Computed values

SrIr2As2 (I4/mmm)
functional: PET-MAD, harmonic (on a structure that the potential relaxed and DFT didn't)
wavenumber of the lowest-lying q = 0 optical phonon computed with an ML potential (negative for an unstable mode): 85 cm^-1
ML-potential frequency of the top Gamma-point phonon excluding the LO shift: 255 cm^-1
MLIP-predicted frequency of the softest cell-doubling mode (negative for an unstable mode): -21 cm^-1
largest imaginary phonon frequency from a machine-learning potential (given as negative, 0 if none): -21 cm^-1
highest phonon wavenumber calculated with a machine-learning force field: 255 cm^-1